Calculated properties

| Formula | Space group | Case | Method | Result |
|---|---|---|---|---|
| MoAs₂ | Cmc2₁, #36 | biaxial ε∥ = +1%, (001) plane | DFT-r2SCAN | longest distance from As to its first shell of neighbours 2.637 Å; strain normal to the (001) plane -0.710 % |
| Pb3Be3S2Se4 | Cm | - | DFT-HSE06 | calculated band gap 1.59 eV |
| MnPt7 | I4/mmm | - | N12 | net magnetic moment 0.59 μB per atom |
| Ni₃Se₄ | Fd-3m, #227 | biaxial ε∥ = +1.5%, (001) plane | DFT-r2SCAN | density of states within about 0.4 eV of the Fermi level 0.613 states/eV per atom; energy relative to the unstrained cell 3.847 meV/atom; mean in-plane stress, positive in tension 2.235 GPa |